First-principles data

| Crystal | System | Functional | Remark | Result |
|---|---|---|---|---|
| monoclinic (P21/c) HfO2 with Y on 6.25% of the cation sites and Mo on 3.12% of the cation sites | stress-free, one quasi-random Hf29Y2MoO64 cell | HSE06 on r²SCAN+rVV10 geometries | not checked against measurements | theoretical bandgap (counting any defect levels) 3.0 eV |
| Pca2₁ ZrO$_{2}$ with 6.25% Lu on cation sites, compensated by vacancies on 1.56% of O sites | (001) film, +2% biaxial strain, Zr$_{30}$Lu$_{2}$O$_{63}$ SQS cell, homogeneous polarization switching via the tetragonal phase | HSE06 on r²SCAN+rVV10 geometries | the tetragonal structure is no minimum here, so the path may pass by others | theoretical bandgap (at the transition state) 5.2 eV |
| perovskite BaZrO3 with 1 Sc for Zr and 1 Nb for Zr in 8 formula units | lowest arrangement found, stress-free, space group C2/m | HSE06 on r²SCAN+rVV10 geometries | not checked against measurements; its symmetry isn't settled | theoretical bandgap 4.0 eV |
| Pca2₁ ZrO$_{2}$ with 6.25% Sr on cation sites, compensated by vacancies on 3.12% of O sites | ε$_{xx}$ = ε$_{yy}$ = -2% referred to the polar phase's (111) plane, this phase's own lowest-energy orientation, one SQS realization, Zr$_{30}$Sr$_{2}$O$_{62}$ | r²SCAN+rVV10 | not checked against measurements | theoretical bandgap (counting any defect levels) 4.1 eV |
| aluminum and tantalum co-doped ZrO$_{2}$, antipolar orthorhombic phase (Pbca), at 6.25% and 6.25% of cation sites, respectively | ε$_{xx}$ = ε$_{yy}$ = +2% referred to the polar phase's (001) plane, this phase's own lowest-energy orientation, one SQS realization, Zr$_{28}$Al$_{2}$Ta$_{2}$O$_{64}$ | r²SCAN+rVV10 | not checked against measurements | theoretical bandgap (counting any defect levels) 3.9 eV |
| perovskite cell of 8 SrHfO$_{3}$ units with 1 of its hafnium atoms replaced by cerium | P$\bar{1}$, stress-free | HSE06 on r²SCAN+rVV10 geometries | not checked against measurements | theoretical bandgap 4.6 eV |
| monoclinic (P21/c) Hf$_{0.5}$Zr$_{0.5}$O$_{2}$ with Sc on 6.25% of cation sites and Cl on 3.12% of anion sites | 0 GPa, Hf$_{15}$Zr$_{15}$Sc$_{2}$O$_{62}$Cl$_{2}$ quasirandom supercell, single configuration | hybrid DFT (HSE06) | not checked against measurements | theoretical bandgap (counting any defect levels) 5.4 eV |
| wurtzite AlN co-doped with Zn (16.7% of cation sites) and Ti (16.7% of cation sites) | (0001)-oriented film at +3% biaxial strain, single Al$_{32}$Zn$_{8}$Ti$_{8}$N$_{48}$ special quasirandom structure, lowest unconstrained polarization-switching path found for 48 formula units | HSE06 on r²SCAN+rVV10 geometries | - | theoretical bandgap (at the transition state) 1.9 eV |
| zinc blende AlN with B on 12.5% of the cation sites and Gd on 12.5% of the cation sites | stress-free, one quasi-random Al36B6Gd6N48 cell | HSE06 on r²SCAN+rVV10 geometries | this method missed its lab check; 4f levels left out | theoretical bandgap (counting any defect levels) 3.4 eV |
| Al-doped monoclinic ZrO$_{2}$ (P21/c) with Al on 12.5% of cation sites and charge-compensating vacancies on 3.12% of O sites | ε$_{xx}$ = ε$_{yy}$ = +2% referred to the polar phase's (111) plane, this phase's own lowest-energy orientation, one SQS realization, Zr$_{28}$Al$_{4}$O$_{62}$ | HSE06 on r²SCAN+rVV10 geometries | not checked against measurements | theoretical bandgap (counting any defect levels) 5.0 eV |
| rock salt AlN with Zn on 4.17% of the cation sites and Sn on 4.17% of the cation sites | stress-free, one quasi-random Al44Zn2Sn2N48 cell | HSE06 on r²SCAN+rVV10 geometries | this method missed its lab check | theoretical bandgap (counting any defect levels) 4.9 eV |
| wurtzite ZnO co-doped with Na (8.33% of cation sites) and Sc (8.33% of cation sites) | 0 GPa, Zn$_{40}$Na$_{4}$Sc$_{4}$O$_{48}$ quasirandom supercell, single configuration | HSE06 on r²SCAN+rVV10 geometries | this method missed its lab check | theoretical bandgap (counting any defect levels) 2.6 eV |
| perovskite KNbO3 | (110) film at -2% biaxial strain, space group Amm2 | HSE06 on r²SCAN+rVV10 geometries | not checked against measurements | theoretical bandgap 3.3 eV |
| (Al, F)-codoped Hf$_{0.5}$Zr$_{0.5}$O$_{2}$ in the antipolar Pbca structure (6.25% cation and 3.12% anion substitution, respectively) | 0 GPa, Hf$_{15}$Zr$_{15}$Al$_{2}$O$_{62}$F$_{2}$ quasirandom supercell, single configuration | r²SCAN+rVV10 | not checked against measurements | theoretical bandgap (counting any defect levels) 4.3 eV |
| a bilayer of GaSe-type GaInS2 (S-In-Ga-S from the bottom) on SnS2 in AbC AbbA stacking | sites lettered from the bottom, anions in capitals, strained to a common lattice | HSE06 on r²SCAN+rVV10 geometries | not checked against measurements | theoretical bandgap 2.1 eV |
| tetragonal (P42/nmc) HfO2 with Al on 6.25% of the cation sites and H on 3.12% of the anion sites | stress-free, one quasi-random Hf30Al2O62H2 cell | DFT-PBEsol | not checked against measurements; the tetragonal cell is distorted, and is tetragonal only on average | theoretical bandgap (counting any defect levels) 4.4 eV |